DFT results

We ran r²SCAN on Au5Zn in C2/m, #12 and found that its E_form is -0.08 eV/atom. We ran r²SCAN on PdScF6 in P-1 and found that its E_form is -2.81 eV/atom. When RbLaHgSe3 in Cmcm, #63 is calculated with r²SCAN+rVV10, the E_form is -1.48 eV/atom. We ran r²SCAN+rVV10 on La4FeCl5 in C2/m, #12 and found that its E_form is -1.89 eV/atom. When Rb3CeV2O8 in P-3m1, #164 is calculated with r²SCAN+U, the E_form is -2.71 eV/atom. When SrAl2Ge2 in Pnma, #62 is calculated with r²SCAN, the E_form is -0.45 eV/atom. When PtAg3 in P4/mmm, #123 is calculated with r²SCAN, the E_form is -0.01 eV/atom. We ran r²SCAN on Ni3Al2 in P63/mmc, #194 and found that its E_form is -0.49 eV/atom.